| Compound | System | Method | Remark | Average magnitude of the ¹⁷O quadrupole coupling constant C_Q over all O atoms [MHz] | Average absolute ¹⁷O NQCC (C_Q) across the 42 sites bonded to 3 metal cations [MHz] | Average absolute ¹⁷O NQCC (C_Q) across the 54 sites bonded to 4 metal cations [MHz] |
|---|---|---|---|---|---|---|
| amorphous InGaZnO4 | 96 O atoms, melt-quench model no. 7, without defects | r2SCAN with semicore states | such values missed their lab check; a learned potential made the glass | 3.53 | 4.65 | 2.65 |